Simulation summary

Formula; Space group; System; Functional; Remark; Mean separation of the defect's phosphorus atom from 2 neighbouring carbon atoms [Å]
4H-SiC; P63mc; (Va_Si–P_Si) defect complex, 4H polytype, charge state 0, point group Cs; HSE06 at r²SCAN's lattice; the ground state's spin is unsure; 1.789